Computed values

Within rev-vdW-DF2, the band of the bend of CH bonded to two C (the 6th highest in wavenumber of 8 such; one mode per cell) at the reacting site after the step O-H* + SiPh(OMe)3 → O-SiPh(OMe)2* + MeOH on α-cristobalite SiO2(101) slab bearing 4.9 single silanols (≡Si-OH) per square nanometer of surface (1.6 nm² cell) (remark: not checked against measurements; the product may have lower forms) is found to have an IR intensity per cell with the field normal to the surface of 0.2 km/mol.